Q: What does DD-r2SCANH with spin-orbit coupling give for monoclinic ZrNF (zirconium nitride fluoride) (P2₁/c)?
A: The excess of the least direct gap over the band gap by DD-r2SCANH is 0.47 eV.